crystal & symmetry & system & theory & remark & result \\
\hline
NbIrCu$_4$ & F$\bar{4}$3m, cubic & neutral copper on the iridium site, 24-atom cell & DFT-PBEsol & - & DOS within ~0.4 eV of E$_F$ 0.443 states/eV per atom \\
Pt5SSe4Te5 & P3m1 & neutral Se vacancy (site 2 of 4), 45-atom cell & DFT-r2SCAN & - & DOS within ~0.4 eV of E$_F$ 0.321 states/eV per atom \\
PtNi$_2$Si$_3$ & R3m, rhombohedral & - & DFT-PBEsol & - & DOS within ~0.4 eV of E$_F$ 0.412 states/eV per atom \\
Pd8InAl2 & P-1 & - & DFT-HSE06 & - & DOS within ~0.4 eV of E$_F$ 0.279 states/eV per atom \\
C14 Laves phase ScTc$_2$ & P6$_3$/mmc, hexagonal & neutral technetium vacancy (6-fold site), 36-atom cell & DFT-PBEsol & - & DOS within ~0.4 eV of E$_F$ 0.947 states/eV per atom \\
BaPdCuSb$_2$ & P4/nmm, tetragonal & neutral copper on the antimony site (5-fold site), 30-atom cell & DFT-r2SCAN & - & DOS within ~0.4 eV of E$_F$ 0.393 states/eV per atom \\
La2MnRh3Sb4 & P-4m2 & - & vdW-DF-C09 & - & DOS within ~0.4 eV of E$_F$ 0.582 states/eV per atom; electron spin polarization in an energy window around E$_F$ -4.95 %; maximum local spin moment 3.323 μB \\
YbGa$_2$Al$_2$ & I4/mmm, tetragonal & neutral gallium vacancy, 25-atom cell & r²SCAN+SOC & - & DOS within ~0.4 eV of E$_F$ 1.890 states/eV per atom \\
LaRh$_2$Cu$_4$ & I4/mmm, tetragonal & substitutional zirconium on the lanthanum site, 1 in 4 & r²SCAN+D3(BJ)+SOC & - & DOS within ~0.4 eV of E$_F$ 0.725 states/eV per atom \\
Sr2AgCu3P4 & P-4m2 & neutral Ag interstitial, 30-atom cell & DFT-PBEsol & doubtful: it relaxed to a cell whose proportions differ from the given one's by over 8% & DOS within ~0.4 eV of E$_F$ 0.308 states/eV per atom \\
CaAu$_2$Zn$_2$Ga$_2$ & R$\bar{3}$m, rhombohedral & - & DFT-PBEsol & - & DOS within ~0.4 eV of E$_F$ 0.365 states/eV per atom \\
Ba$_4$AgGe & C2/c, monoclinic & neutral germanium on the silver site, 24-atom cell & DFT-HSE06 & doubtful: the average over energy may be far from the value at the Fermi level itself, and can even change the other way & DOS within ~0.4 eV of E$_F$ 0.646 states/eV per atom \\
HfWNbC$_3$ & P3m1, trigonal & substitutional nitrogen on the carbon site (next to 3 Hf and 3 W), 16.7% N & rev-vdW-DF2 & - & DOS within ~0.4 eV of E$_F$ 0.343 states/eV per atom \\
BaSrCa$_2$Pt & P4/mmm, tetragonal & neutral boron in an interstitial position, 30-atom cell & rMS-RPBEl & - & DOS within ~0.4 eV of E$_F$ 0.803 states/eV per atom \\
TaNb$_7$ & I4/mmm, tetragonal & - & MS0 & - & DOS within ~0.4 eV of E$_F$ 1.405 states/eV per atom \\
CsCl-type rhodium aluminide & - & - & DFT (LDA) & - & DOS within ~0.4 eV of E$_F$ 0.342 states/eV per atom \\
Mn2CoIn & F-43m & neutral Mn vacancy (next to 4 Co and 4 Mn), 32-atom cell & DFT-PBEsol & doubtful & DOS within ~0.4 eV of E$_F$ 0.741 states/eV per atom; electron spin polarization in an energy window around E$_F$ 18.54 %; total magnetic moment per cell 8.889 μB; maximum local spin moment 3.128 μB \\
WSnS4 & Cm & Nb substituting for W, 1 in 6 & DFT-HSE06 & - & DOS within ~0.4 eV of E$_F$ 0.213 states/eV per atom \\
Ti$_2$PdN & P6$_3$/mmc, hexagonal & - & DFT (LDA) & - & DOS within ~0.4 eV of E$_F$ 0.791 states/eV per atom \\
ZrSeTe & Cm & As substituting for Te (site 1 of 4), 1 in 12 & DFT (LDA) & - & DOS within ~0.4 eV of E$_F$ 0.223 states/eV per atom \\
YSc$_2$InN & P4/mmm, tetragonal & neutral yttrium on the scandium site, 30-atom cell & optB88-vdW & - & DOS within ~0.4 eV of E$_F$ 0.479 states/eV per atom \\
Ta$_2$MoN$_3$ & Pmc2$_1$, orthorhombic & - & r²SCAN+SOC & - & DOS within ~0.4 eV of E$_F$ 0.407 states/eV per atom \\
Mg$_2$ZrFeRh$_4$ & P4/mmm, tetragonal & substitutional indium on the magnesium site (site 2 of 2), 1 in 8 & r²SCAN+rVV10 & - & DOS within ~0.4 eV of E$_F$ 0.236 states/eV per atom; electron spin polarization in an energy window around E$_F$ 4.49 %; total magnetic moment per cell 17.51 μB; maximum local spin moment 3.513 μB \\
Ti$_2$Al$_2$Hf$_2$C$_5$ & R$\bar{3}$m, rhombohedral & substitutional oxygen on the carbon site (5-fold site), 1 in 15 & DFT-HSE06 & - & DOS within ~0.4 eV of E$_F$ 0.262 states/eV per atom \\